Calculated properties

[DFT-r2SCAN] β-Mn₃Al₉Si, at 300 K (remark: metallic, and in good metals electrons carry most of the heat; the lattice part leaves out scattering by electrons, so may be too high): phonon thermal conductivity along the a axis = 6.8 W/mK, κ_L,b = 6.8 W/mK, phonon thermal conductivity parallel to c = 8.2 W/mK
[r²SCAN with spin–orbit coupling] ZrS₃ [P2₁/m], electrons: 300 K Seebeck coefficient when doped to 1e+18 carriers per cubic centimeter = -526 μV K⁻¹, 300 K Seebeck coefficient when doped to 1e+19 carriers per cubic centimeter = -329 μV K⁻¹, 300 K Seebeck coefficient when doped to 1e+20 carriers per cubic centimeter = -146 μV K⁻¹, 300 K Seebeck coefficient when doped to 1e+21 carriers per cubic centimeter = -35 μV K⁻¹
[r²SCAN with spin–orbit coupling] PdBr₂ [C2/c], electrons (remark: The undoped crystal's own electrons and holes change the coefficient by 10 μV/K or more up to 10¹⁹ per cm³ at 900 K, and the second set's often at heavier doping and lower temperature too. Those values hang on the gap, and on giving electrons and holes the same relaxation time. r2SCAN usually makes a gap too narrow. HSE06 gives these bands a gap of 1.84 eV): 300 K Seebeck coefficient when doped to 1e+18 carriers per cubic centimeter = -539 μV K⁻¹, 300 K Seebeck coefficient when doped to 1e+19 carriers per cubic centimeter = -342 μV K⁻¹, 300 K Seebeck coefficient when doped to 1e+20 carriers per cubic centimeter = -163 μV K⁻¹, 300 K Seebeck coefficient when doped to 1e+21 carriers per cubic centimeter = -58 μV K⁻¹
[r²SCAN+U and HSE06] LiSrCoF₆ [P2₁/c]: optical permittivity ε_opt = 2.25, ionic contribution to the dielectric constant = 5.21, RI = 1.50, linear birefringence = 0.023, R (below E_g) = 0.040, high-frequency polarizability α_∞ = 8.20 Å³ per formula unit
[r²SCAN+U+rVV10] CoMn₂O₆ [C2/m], at 600 K: phonon thermal conductivity along the a axis = 31 W/mK, κ_L,b = 72 W/mK, phonon thermal conductivity parallel to c = 24 W/mK
[HSE06 with spin–orbit coupling] tetragonal LaOCl, electrons: 300 K Seebeck coefficient when doped to 1e+18 carriers per cubic centimeter = -425 μV K⁻¹, 300 K Seebeck coefficient when doped to 1e+19 carriers per cubic centimeter = -233 μV K⁻¹, 300 K Seebeck coefficient when doped to 1e+20 carriers per cubic centimeter = -82 μV K⁻¹
[DFT-r2SCAN] La₄RhO₇ [C2/m]: shortest Rh–O distance = 1.99 Å, shortest La–O distance = 2.31 Å
[HSE06 with spin–orbit coupling] HgBeTe₂ [I4̄2d], electrons: 600 K Seebeck coefficient when doped to 1e+18 carriers per cubic centimeter = -601 μV K⁻¹, 600 K Seebeck coefficient when doped to 1e+19 carriers per cubic centimeter = -405 μV K⁻¹, 600 K Seebeck coefficient when doped to 1e+20 carriers per cubic centimeter = -221 μV K⁻¹, 600 K Seebeck coefficient when doped to 1e+21 carriers per cubic centimeter = -77 μV K⁻¹
[DFT-r2SCAN] BaAl2Sb2O7 [R32], at 300 K: frequency below which phonons contribute 50% of κ_L = 46 cm⁻¹, frequency below which phonons contribute 90% of κ_L = 133 cm⁻¹
[DFT-r2SCAN] RbCa(CO₃)F [P6̄2m]: frequency of the highest polar LO mode = 1535 cm⁻¹
[HSE06 with spin–orbit coupling] Y₂(CN₂)₃ [C2/m], electrons: highest power factor normalised by the relaxation time at 300 K = 14 ×10¹⁰ W/(m K² s), highest power factor normalised by the relaxation time at 600 K = 26 ×10¹⁰ W/(m K² s), highest power factor normalised by the relaxation time at 900 K = 37 ×10¹⁰ W/(m K² s)
[r²SCAN with spin–orbit coupling] Ba2Zn2O2TeSe [P3m1], electrons: highest power factor normalised by the relaxation time at 300 K = 3.4 ×10¹⁰ W/(m K² s), highest power factor normalised by the relaxation time at 600 K = 8.0 ×10¹⁰ W/(m K² s), highest power factor normalised by the relaxation time at 900 K = 12 ×10¹⁰ W/(m K² s)